Calculated properties

Calculations on a surface W atom (bonded to 10 W, and to Ti of the adsorbate; level with the adsorbate-free surface's top heavy atom) beside the adsorbed product of the step TiCl4 → TiCl3* + Cl* on bare W(110) slab (at a coverage of 0.88/nm²) with PBEsol ΔSCF on r2SCAN+rVV10 geometries (remark: its lab check passed, but had no case like this; the product may have lower forms) yield a core-level W 4f7/2 binding energy (from the Fermi level, calibrated to one measured line) of 30.97 eV and a core-level W 4f7/2 binding-energy shift (relative to the substrate's own line) of -0.42 eV.